La2Si2O7 (amorphous), one He atom, at one cell's bottleneck, in a ring of 4 La and 4 O atoms, centred 1.65 Å from the nearest atom of the undisturbed glass, closest contact He to O 2.08 Å by transition-state theory on r2SCAN+rVV10 (remark: not checked against measurements; a learned potential made the glass; bonds of the glass change; uncertain by an order of magnitude or more; a real film may be far more permeable) -> log10 of the permeability in mol/(m s Pa) (that cell's, dilute gas, 25 °C) -29.1, log10 of the permeability in mol/(m s Pa) (that cell's, dilute gas, 200 °C) -23.1, log10 of the permeability in mol/(m s Pa) (that cell's, dilute gas, 400 °C) -20.1, log10 of the permeability in mol/(m s Pa) (that cell's, dilute gas, 900 °C) -17.1
GeSe2 (amorphous), one Ne atom, at one cell's bottleneck, in a ring of 10 Ge and 10 Se atoms, centred 2.5 Å from the nearest atom of the undisturbed glass, closest contact Ne to Se 2.78 Å by transition-state theory on r2SCAN+rVV10 (remark: not checked against measurements; a learned potential made the glass; uncertain by an order of magnitude or more; a real film may be far more permeable) -> log10 of the permeability in mol/(m s Pa) (that cell's, dilute gas, 25 °C) -17.2, log10 of the permeability in mol/(m s Pa) (that cell's, dilute gas, 200 °C) -15.9, log10 of the permeability in mol/(m s Pa) (that cell's, dilute gas, 400 °C) -15.2
TiSi2O6 (amorphous), one triplet O2 molecule, at one cell's bottleneck, in a ring of 3 Ti, 3 Si and 6 O atoms, centred 2.09 Å from the nearest atom of the undisturbed glass, closest contact O to O 2.54 Å by transition-state theory on r2SCAN+rVV10 (remark: not checked against measurements; a learned potential made the glass; the search can miss sites where the gas takes an electron or reacts; uncertain by an order of magnitude or more; a real film may be far more permeable) -> log10 of the permeability in mol/(m s Pa) (that cell's, dilute gas, 25 °C) -28.8, log10 of the permeability in mol/(m s Pa) (that cell's, dilute gas, 200 °C) -23.9, log10 of the permeability in mol/(m s Pa) (that cell's, dilute gas, 400 °C) -21.3, log10 of the permeability in mol/(m s Pa) (that cell's, dilute gas, 900 °C) -18.6
Hf2Si2O5N2 (amorphous), one triplet O2 molecule, at one cell's bottleneck, centred 1.77 Å from the nearest atom of the undisturbed glass, closest contact O to O 2.32 Å by transition-state theory on r2SCAN+rVV10 (remark: not checked against measurements; a learned potential made the glass; bonds of the glass change; the search can miss sites where the gas takes an electron or reacts; for the intact gas, which may also react with the glass; what the saddle joins is unconfirmed; the top is approximate, as no saddle converged; uncertain by an order of magnitude or more; a real film may be far more permeable) -> log10 of the permeability in mol/(m s Pa) (that cell's, dilute gas, 25 °C) -61.0, log10 of the permeability in mol/(m s Pa) (that cell's, dilute gas, 200 °C) -44.2, log10 of the permeability in mol/(m s Pa) (that cell's, dilute gas, 400 °C) -35.7, log10 of the permeability in mol/(m s Pa) (that cell's, dilute gas, 900 °C) -26.9
Na2Si2O5 (amorphous), one H2O molecule, at one cell's bottleneck, in a ring of 4 Na, 2 Si and 6 O atoms, centred 1.94 Å from the nearest atom of the undisturbed glass, closest contact H to O 1.48 Å by transition-state theory on r2SCAN+rVV10 (remark: not checked against measurements; a learned potential made the glass; bonds of the glass change; for the intact gas, which may also react with the glass; one of the path's saddles is unconfirmed, so the barrier may be too low; a lower path may be missing; uncertain by an order of magnitude or more; a real film may be far more permeable) -> log10 of the permeability in mol/(m s Pa) (that cell's, dilute gas, 200 °C) -18.5, log10 of the permeability in mol/(m s Pa) (that cell's, dilute gas, 400 °C) -17.7